In2CdGeO6 (P-6m2), under 10 GPa | PBE | volumetric change -7.632 %
Sb2S2Te (I4/mmm), under 2 GPa | PBE | volumetric change -3.800 %
Zr3NbO8 (R-3m), under 5 GPa | PBEsol | volumetric change -1.833 %
ordered Sc0.5Al0.5N (P3m1), under 10 GPa | PBEsol | volumetric change -9.697 %
ordered GaTe0.5Se0.5 (R3m), under 3 GPa | PBE+D3(BJ) | volumetric change -7.625 %
SnCuAg2 (P3m1), under 7.5 GPa | r2SCAN | volumetric change -7.021 %
Mo4RuCo (R-3m), at 1.5 GPa | PBEsol | volumetric change -0.715 %
AlGaNP (R3m), under 2.5 GPa | r2SCAN | volumetric change -1.928 %
VPbN2 (R-3m), under 12 GPa | PBEsol | volumetric change -6.986 %
Cu3PAs (P-6m2), under 4 GPa | PBEsol | volumetric change -3.656 %
VMo4Si10 (I4/mmm), at 7.5 GPa | PBEsol | volumetric change -3.250 %
TiWN2 (R-3m), at 1.5 GPa | PBEsol | volumetric change -0.426 %
TiNbC2 (P4/mmm), at 1.5 GPa | PBE | volumetric change -0.534 %
ZnMg3Cd4Te8 (I-4m2), under 0.5 GPa | PBEsol | volumetric change -1.184 %
W2TaTiN4 (P3m1), under 4.5 GPa | PBE | volumetric change -1.809 %
rhombohedral FeBiO3, under 5 GPa | PBEsol | volumetric change -4.043 %